With HSE06, we obtain for Si incorporated on the N sublattice (next to 1 Mg and 3 Sc) in Mg1 N8 Sc6 Sn1 (space group #111) (1 out of 16) a calculated gap between filled and empty levels of 0.887 eV, a net spin moment of the cell of 1 μB and a largest spin moment on one atom of 0.211 μB.
Calculations on As3 Cd2 Ge2 P1 (space group #5) with r²SCAN yield a mean electron effective mass of 0.03 electron masses.
With r²SCAN+rVV10, we obtain for Ag1 Co1 Ti4(101) surface (space group #123) (11.3 Å slab) a net magnetic moment of 0.28 μB per atom.
With MACE-MPA-0 (machine-learned potential), we obtain for Al6 Gd1 Y2 Zn6 (space group #69) a transverse speed of sound in a polycrystal of 3.110 km/s and an elastic Debye temperature of 387.2 K.
With LDA, we obtain for the (001) surface of HfVGe (space group P4/nmm) (7.2 Å film) a calculated band gap of 0.00 eV.
With PBEsol, we obtain for a neutral Cd vacancy (site 3 of 3) in Cd3Hg4ZnTe8 (space group Pm) (32-atom cell, from the pure elements) a formation energy of 1.95 eV.
With MS1, we obtain for Li3 O4 U1 (space group #139) a largest spin moment on one atom of 1.055 μB.
With r²SCAN-L, we obtain for Ga incorporated on the Tl sublattice in Pd1 Tl1 Yb1 (space group #157) (1 out of 9) a density of states within about 0.4 eV of the Fermi level of 0.437 states/eV per atom.
With r²SCAN+D3(BJ)-ATM+SOC, we obtain for C4 Hf1 Ta4 V1 (space group #166) a density of states within about 0.4 eV of the Fermi level of 0.318 states/eV per atom.
Calculations on the (001) surface of TiGa (space group I41/amd) (4.8 Å film) with SCAN+rVV10 (remark: doubtful: it includes the strain energy of another functional's geometry) yield a surface energy of 1.76 J/m².
Calculations on Rh2 Sn1(001) surface (space group #62) (16.0 Å slab) with HSE06 yield a work function of 4.48 eV.
Calculations on a neutral Pd vacancy in In5 Pd1 Zr1 (space group #123) (supercell of 28 atoms) with MS-PBEl yield a density of states within about 0.4 eV of the Fermi level of 0.461 states/eV per atom.